- Hf0.5Zr0.5O2/SiO2 on Si(001), Hf atom (bonded to 5 O at 1.89 to 2.17 Å; 2.9 Å from the defect's centre; 2.8 Å into the amorphous Hf0.5Zr0.5O2 from the SiO2/Hf0.5Zr0.5O2 interface nearest the channel's lower face) at interstitial H (charge +1; 4.9 Å into the amorphous Hf0.5Zr0.5O2 from the SiO2/Hf0.5Zr0.5O2 interface nearest the channel's upper face) in a stack: r2SCAN ΔSCF on HSE06 geometries (remark: atoms' shifts narrowly missed their lab check; one small model of the interface; a final state kept from drawing electrons into an empty level; the frozen core made Hf's shifts 21% too large in test molecules) Hf 4f BE shift (reference: mean peak position inside the amorphous Hf₀.₅Zr₀.₅O₂, defect absent) 0.14 eV
- TiSi₂O₆ with an amorphous structure, reaction Si-O + H2O → Si-OH + H-O of one molecule with one Si-O bond, attack on Si with 4 O ligands, at one bond of length 1.66 Å selected for a low TS, leaving O attached to 1 Si and 1 Ti at 142° relative to the bond: r2SCAN+rVV10 (remark: this method missed its lab check on reaction energies; a learned potential made the glass; other bonds change too; the search is unsure in glasses with a metal; counted from a lower form of the glass) energy of reaction from the separated gas molecule and glass, negative when energetically favored -0.77 eV
- a Si dangling bond (backed by three Si) with added H near the interface of HfSiO4 on Si(001), 0.6 Å into the Si from interface 2, the lower (001) face of Si against HfSiO4: HSE (remark: one site in one model; shallow levels aren't counted; a lower structure may be missing) charge state of lowest formation energy over the whole Si band gap 0.00 e
- W (Im-3m, no. 229), ordered alloy formed by replacing 1 out of every 16 W atoms with Pd, neutral W₁₅Pd supercell, space group Pm-3m: r²SCAN average lattice parameter a referred to the host unit cell 3.165 Å
- polar orthorhombic (Pca21) Hf₀.₅Zr₀.₅O₂ with La on 6.25% of the cation sites and H on 3.12% of the anion sites, zero external stress, one Hf₁₅Zr₁₅La₂O₆₂H₂ SQS supercell, one domain, index 1 for the long axis and 3 for the polar axis, pointing along P relative to fluorite: HSE (remark: not checked against measurements) stress-form piezoelectric constant (e33) -1.36 C/m², stress-form piezoelectric constant (e31) -1.94 C/m², stress-form piezoelectric constant (e32) -1.54 C/m², stress-form piezoelectric constant (e15) -0.34 C/m², stress-form piezoelectric constant (e24) 0.50 C/m²
- Al₇BN₈ (Cm, no. 8), K dopant on an Al site (K_Al), ordered alloy, Wyckoff position 4b, coordinated by 4 N at an average distance of 1.90 Å: r²SCAN (remark: a lower state may be missing; the spin is unsure) no. of unpaired electrons for defect charge -1 1, no. of unpaired electrons for defect charge -2 0.0
- amorphous Al₂O₃ with an amorphous ZrO₂ overlayer, O atom (bonded to 2 Al at 1.74 Å and 1 Zr at 2.50 Å; 1.7 Å from the defect's centre; 1.8 Å into the amorphous Al2O3 from the interface) at an O vacancy (charge +2; 3.0 Å into the amorphous Al2O3 from the interface) in a stack: PBEsol ΔSCF on HSE06 geometries (remark: atoms' shifts narrowly missed their lab check; one small model of the interface; includes a wider rearrangement of the stack; includes this model's interface dipole) O 1s BE shift (reference: mean peak position inside the amorphous ZrO₂, defect absent) 0.84 eV, O 1s initial-state shift with respect to the average binding energy in the interior of the amorphous ZrO₂ without the defect 0.00 eV, ΔBE(O 1s), final-state component, w.r.t. avg. BE inside defect-free a-ZrO₂ 0.84 eV
- TS for the homogeneous vapor-phase exchange of ligands that converts InF₃ and GeH₄ into InHF₂ and GeH₃F, along the singlet reaction coordinate: ωB97X-D3(BJ) absolute value of the imaginary frequency 291 1/cm, In–Ge bond length (additional bond between the reactants) 3.08 Å, Mayer bond order of the extra indium–germanium bond connecting the two reactant fragments 0.18, Σq_Hirshfeld (atoms of reactant 1) -0.17 e
- Au diffusion along the coincidence-site-lattice interface between Ir(111) and O-terminated α-quartz SiO₂(0001), coincidence-site match of 13:4 surface cells, θ = 13.9°, SiO₂ strain -0.4%, -0.4%: r²SCAN (remark: this method missed its lab check; an idealized interface) excess energy of Au on a substitutional site over the most favorable Au configuration there 0.00 eV, energy of the Au–vacancy complex on Ir sites above the most stable Au configuration there 0.07 eV, relative energy of the Au interstitial or interstitialcy, referenced to the most stable Au state there 1.03 eV
- α-quartz SiO₂ (P3₂21, no. 154), Al dopant on a Si site next to a S dopant on an O site (Al_Si–S_O), ground-state structure at each charge state q: HSE (remark: not checked against measurements) relaxation volume in charge state 0 23.0 Å3
- Ag monomer at an A step (square microfacet) on Os(0001): GGA-PBEsol E_step − E_terrace (adatom at the lower step edge) -0.785 eV
- bond-breaking step BH₃* → BH₂* + H* on chlorine-precovered molybdenum (321), 7.2 Cl nm⁻², 1.11 nm² surface supercell: rev-vdW-DF2 (remark: this method missed its lab check on clean surfaces' barriers; the layer rearranges into a higher form than its reference, and a lower one may exist) energy barrier for the surface reaction from the adsorbed initial state 0.00 eV, transition-state energy relative to the separately adsorbed products 0.52 eV, change in apparent activation energy relative to the clean surface, both measured from the gas phase 0.50 eV